Calculated properties

| Crystal | Space group | Case | Method | Remark | Result |
|---|---|---|---|---|---|
| Cd2SSe | I41/amd | +1.5% (001) biaxial strain, out-of-plane dimension fixed | r2SCAN meta-GGA | - | average nearest-neighbor distance 2.735 Å; shortest center-to-vertex distance in the Cd coordination polyhedron 2.703 Å; largest Cd–ligand distance in the first coordination shell 2.863 Å |
| AgGa3As2Se2 | P-4m2 | +2.4% (110) biaxial strain, out-of-plane dimension fixed | HSE06 hybrid DFT | - | average nearest-neighbor distance 2.516 Å; shortest center-to-vertex distance in the Se coordination polyhedron 2.487 Å; largest Se–ligand distance in the first coordination shell 2.726 Å |
| RbKZn2As2 | P-3m1 | constrained to the RbKZn2P2 lattice | HSE06 hybrid DFT | - | average nearest-neighbor distance 2.760 Å; mean distance between the arsenic site and the 3 closest atoms 2.368 Å |
| CdI2-type hafnium diselenide | - | strained +4.5% in shear between [1-100] and [0001] | HSE06+D3 | - | average nearest-neighbor distance 2.659 Å; shortest center-to-vertex distance in the Se coordination polyhedron 2.659 Å; largest Se–ligand distance in the first coordination shell 2.661 Å |
| ZrSn3S7Se | P3m1 | strained +1.12% in shear between [11-20] and [1-100] | r2SCAN+D3(BJ) | - | average nearest-neighbor distance 2.574 Å; shortest center-to-vertex distance in the Zr coordination polyhedron 2.560 Å; largest Zr–ligand distance in the first coordination shell 2.572 Å |
| TiCu2Sn | P4/mmm | on the lattice of TiCu2Ge | r2SCAN meta-GGA | - | average nearest-neighbor distance 2.607 Å; mean distance between the tin site and the 12 closest atoms 2.682 Å |
| Cd5AuAg2 | Immm | - | r2SCAN meta-GGA | doubtful: two programs disagree under PBEsol | average nearest-neighbor distance 2.960 Å; mean interatomic distance between gold and its 12 nearest neighbouring atoms 3.014 Å |
| Hg2SeTe | I-42d | on the lattice of Cd2SeTe | r2SCAN meta-GGA | - | average nearest-neighbor distance 2.713 Å; mean distance between the mercury site and the 4 closest atoms 2.748 Å |
| CoSbS (cobalt antimony sulfide) | Pmn21 | constrained to the CoAsS lattice | r2SCAN meta-GGA | - | average nearest-neighbor distance 2.228 Å; mean distance between the antimony site and the 4 closest atoms 2.396 Å |
| Ba3SrNb2O9 | P-3m1 | +2.4% biaxial strain in the (0001) plane, other dimensions held | r2SCAN meta-GGA | - | average nearest-neighbor distance 2.188 Å; shortest center-to-vertex distance in the Nb coordination polyhedron 1.898 Å; largest Nb–ligand distance in the first coordination shell 1.898 Å |
| Mg2ScPb | P4/mmm | on the lattice of Mg2ScSn | r2SCAN meta-GGA | - | average nearest-neighbor distance 3.080 Å; mean distance between the lead site and the 12 closest atoms 3.131 Å |
| chalcopyrite zinc germanium phosphide | - | +3.6% (001) biaxial strain, out-of-plane dimension fixed | r2SCAN meta-GGA | - | average nearest-neighbor distance 2.391 Å; shortest center-to-vertex distance in the Zn coordination polyhedron 2.428 Å; largest Zn–ligand distance in the first coordination shell 2.428 Å |